## fourth intermediate in the aqueous cleavage of the Ge-O bond of GeF3-OSi(OH)3 (a cluster model of a silicate of Ge) by HF with H3O⁺, 3 further explicit waters, etchant at 1 mol/L, its parts already together, associative path; at this point: adduct
B3LYP-D4/C-PCM results
Ge-O distance (bond to the leaving group): 2.038 Å

## the second intermediate in the aqueous cleavage of the Ge-O bond of Ge(OH)3-OSiH3 (a cluster model of SiGe's oxide) by oxalic acid, 3 further explicit waters, etchant at 1 mol/L, associative path; at this point: adduct
B3LYP-D4/C-PCM results
Ge-O distance (bond to the leaving group): 1.776 Å

## the second transition state in the aqueous cleavage of the Ge-O bond of Ge(OH)3-OGe(OH)3 (a cluster model of GeO2) by H3PO4, no further explicit waters, etchant at 1 mol/L, associative path; at this point: Ge-O breaks
B3LYP-D4/C-PCM results
Ge-O distance (bond to the leaving group): 2.554 Å
magnitude of the imaginary frequency: 47 cm-1